First-principles data

According to DFT (r2SCAN), the RbBa5Nb2Te10 (100) surface (I422) has a work function Φ of 3.38 eV.
At the DFT (r2SCAN) level, the PdTl (100) surface (P213) shows a work function Φ of 4.04 eV.
According to DFT (r2SCAN), the ilmenite-type CoMnO3 (0001) surface has a work function Φ of 4.49 eV.
According to DFT (r2SCAN), the (31-2) surface of W2Al4Si (C2/m) has a work function Φ of 4.57 eV.
According to DFT (r2SCAN), the ScTaB4 (102) surface (Immm) has a work function Φ of 4.14 eV.
At the DFT (r2SCAN) level, the (010) facet of iron monosilicide (FeSi) (P21/c) shows a work function Φ of 4.55 eV.
According to DFT (r2SCAN), the LiFe6Ge4 (10-11) surface (R-3m) has a work function Φ of 4.18 eV.
According to DFT (r2SCAN), the FeNi2 (001) surface (Cmcm) has a work function Φ of 5.01 eV.
According to DFT (PBEsol), the (014) surface of MoCo (P21/m) has a work function Φ of 4.84 eV.
At the DFT (r2SCAN) level, the (151) surface of CoNi4Pt (Cmmm) shows a work function Φ of 4.78 eV.
At the DFT (r2SCAN) level, the YFe2B2 (105) surface (I4/mmm) shows a work function Φ of 3.07 eV.
According to DFT (r2SCAN), the Ti6C (10-11) surface (R-3) has a work function Φ of 3.40 eV.
At the DFT (r2SCAN) level, the (10-2) surface of Ir2WO6 (P2/c) shows a work function Φ of 5.82 eV.
According to r2SCAN+rVV10, the Fe3Ge (221) surface (Pm-3m) has a work function Φ of 4.37 eV.
At the DFT (r2SCAN) level, the AcFeNiGe2 (116) surface (I-4m2) shows a work function Φ of 3.46 eV.
At the r2SCAN+rVV10 level, the LaSbS (001) surface (P21/m) shows a work function Φ of 4.51 eV.
According to DFT (r2SCAN), the Sm2CrNiSi4 (016) surface (Pmmn) has a work function Φ of 4.01 eV.
According to DFT (PBEsol), the Ni6PtGa (111) surface (P4/mmm) has a work function Φ of 4.83 eV.
At the DFT (r2SCAN) level, the MgFeIr2 (110) surface (Fm-3m) shows a work function Φ of 4.56 eV.
According to r2SCAN+rVV10, the Sc4As3 (001) surface (I4/mmm) has a work function Φ of 4.03 eV.
At the DFT (r2SCAN) level, the (0001) surface of Fe5Si3 (P63/mcm) shows a work function Φ of 3.98 eV.
At the DFT (PBEsol) level, the (171) surface of ScNi2Pd4 (Cmmm) shows a work function Φ of 4.75 eV.
According to DFT (r2SCAN), the NbVMn6 (112) surface (P4/mmm) has a work function Φ of 4.38 eV.
At the DFT (r2SCAN) level, the Sc4O5 (101) surface (I4/m) shows a work function Φ of 2.93 eV.
At the DFT (r2SCAN) level, the (100) facet of manganese ditelluride (MnTe2) (Fd-3m) shows a work function Φ of 5.19 eV.
According to DFT (r2SCAN), the CsCl-type RuGa (211) surface has a work function Φ of 4.61 eV.
At the DFT (PBEsol) level, the ZrTa2N2 (01-15) surface (R-3m) shows a work function Φ of 3.32 eV.
At the DFT (r2SCAN) level, the (103) surface of Co3Cu5 (P4/mmm) shows a work function Φ of 4.73 eV.
According to DFT (PBEsol), the MgNi6Ga (113) surface (P4/mmm) has a work function Φ of 4.50 eV.
According to DFT (r2SCAN), the CrMn2Co3B3 (100) surface (Pmma) has a work function Φ of 4.35 eV.
At the DFT (r2SCAN) level, the (331) facet of nickel monosulfide (NiS) (Fm-3m) shows a work function Φ of 5.54 eV.
At the DFT (r2SCAN) level, the Hf2TaC2N (10-12) surface (P63/mmc) shows a work function Φ of 3.52 eV.